Computed values

r²SCAN ΔSCF on r²SCAN+rVV10 geometries run on bare Co(0001), surface Co atom (bonded to 9 Co, and to Zn of the adsorbate; level with the adsorbate-free surface's top heavy atom; one of 3 alike) beside the adsorbed product of the step ZnEt2 → ZnEt* + Et*, coverage 1.19 per nm² (remark: its lab check passed, but had no case like this; the product may have lower forms; about the mean of a spin-split line) finished: Co 2p3/2 binding energy shift relative to the substrate peak = -0.03 eV, initial-state contribution to the Co 2p3/2 core-level shift relative to the substrate peak = -0.09 eV, relaxation contribution to the Co 2p3/2 chemical shift with respect to the substrate peak = 0.06 eV